hexagonal KBaMo6S6 in #174 by PET-OMAD-S (machine-learned potential) → formation energy -0.95 eV per atom
monoclinic MnRuCl6 in #12 by r2SCAN+rVV10 → formation energy -1.07 eV per atom